Calculated properties

Compound & Space group & Case & Method & Remark & Result \\
\hline
Al2S3 & R-3c & (10-11) facet, S termination above Al, S and Al & r²SCAN & - & computed E_gap at the surface 2.32 eV \\
2H delafossite CuYO2 & - & hydrogen at an interstitial site, at the defect's most favorable μ limit & r²SCAN with HSE06 band edges & - & defect formation energy of the +1 charge state for E_F at the valence band edge 0.40 eV; defect formation energy of the -1 charge state for E_F at the valence band edge 3.90 eV \\
Sc2Ti2GeSi & P4mm & neutral Ge vacancy, Ge-rich & r²SCAN & - & E_f 3.71 eV \\
BeHg4Se5 & I-4 & selenium antisite on the mercury site & r²SCAN+rVV10 with HSE06 band edges & further charges may be stable & (2+/+) charge transition level above the VBM 0.15 eV; (2+/+) charge transition level below the CBM 0.46 eV; (+/0) charge transition level above the VBM 0.18 eV; (+/0) charge transition level below the CBM 0.43 eV \\